Calculated properties

Ag2 Na3 O6 Sb1 [C2/m] by HSE06 => computed minimum direct energy gap 2.08 eV, computed energy gap including spin-orbit interaction 1.97 eV
Cs2 F6 Ti1 [Fm-3m] by HSE06 => computed minimum direct energy gap 7.35 eV, computed energy gap including spin-orbit interaction 7.33 eV
F6 Hf1 Sr1 [Cmme] by HSE06 => computed minimum direct energy gap 9.64 eV, computed energy gap including spin-orbit interaction 9.60 eV, computed smallest same-k valence-to-conduction gap with SOC 9.60 eV
Cl6 Cs1 Na1 V1 [C2] by HSE06 => computed minimum direct energy gap 2.46 eV
Ca6 F1 N1 Pb2 [Fm-3m] by HSE06 => computed minimum direct energy gap 0.64 eV, computed energy gap including spin-orbit interaction 0.28 eV, computed smallest same-k valence-to-conduction gap with SOC 0.28 eV
F12 Na6 Rh1 [P-1] by HSE06 => computed minimum direct energy gap 0.77 eV
Cl7 Cs1 In2 Sn2 [Imm2] by HSE06 => computed minimum direct energy gap 2.24 eV, computed energy gap including spin-orbit interaction 2.10 eV, computed smallest same-k valence-to-conduction gap with SOC 2.10 eV
K2 Po1 S2 Ti1 [Cmcm] by HSE06 => computed minimum direct energy gap 1.14 eV, computed energy gap including spin-orbit interaction 1.00 eV, computed smallest same-k valence-to-conduction gap with SOC 1.00 eV
Mg3 O6 Te1 [R3] by HSE06 => computed minimum direct energy gap 5.15 eV, computed energy gap including spin-orbit interaction 5.04 eV, computed smallest same-k valence-to-conduction gap with SOC 5.14 eV
InPuCl5 [C2/c] by HSE06 => computed minimum direct energy gap 1.44 eV
C3H7KN8O4 [P-1] by HSE06 => computed minimum direct energy gap 4.29 eV, computed energy gap including spin-orbit interaction 4.29 eV
C11H10MoNO4Pt [P-1] by HSE06 => computed minimum direct energy gap 2.46 eV, computed energy gap including spin-orbit interaction 2.45 eV, computed smallest same-k valence-to-conduction gap with SOC 2.47 eV